First-principles data

Compound, System, Method, Remark, Result
bare (110) face of RuAl, "surface Ru atom (bonded to H, 6 Al and 4 Ru; level with the adsorbate-free surface's top heavy atom; one of 2 alike) beside reacted B2H6 (split into B2H4 (on Ru) and 2 × H (on Ru)), areal coverage of 1.00 per square nanometer", RPBE ΔSCF on r2SCAN+rVV10 geometries, "its lab check passed, but had no case like this; its calibration, in a metal, may not carry over; other products may be lower", Ru 3d5/2 core-level binding energy relative to E_F (calibrated against one experimental peak) 278.63 eV
gaseous ClF2, name: chlorine difluoride, binary-encounter-Bethe (BEB) theory on Hartree-Fock orbitals with an ωB97M-V threshold, not checked against measurements, total cross section for ionization by electron impact at 15 eV 0.0905 Å²; total cross section for ionization by electron impact at 20 eV 0.631 Å²; total cross section for ionization by electron impact at 30 eV 2.08 Å²; total cross section for ionization by electron impact at 50 eV 3.73 Å²; total cross section for ionization by electron impact at 70 eV 4.41 Å²; total cross section for ionization by electron impact at 100 eV 4.70 Å²
hfac ligand transfer from BH2OC(CF3)(CHC(CF3)(O))* to the Ir(111) surface to give BH2*, hfac: hexafluoroacetylacetonate, optB88-vdW//rev-vdW-DF2, not checked against measurements; a bond is so stretched that an adsorbate may be little more than its pieces, energy of reaction with all species adsorbed separately 0.18 eV
an isolated pair of neutral V and Kr atoms, lowest electronic state found, scalar-relativistic r2SCAN, -, energy of the next electron configuration found above the lowest at 2.4 Å separation 0.31 eV; energy of the next electron configuration found above the lowest at 2.6 Å separation 0.21 eV; energy of the next electron configuration found above the lowest at 2.8 Å separation 0.15 eV; energy of the next electron configuration found above the lowest at 3 Å separation 0.10 eV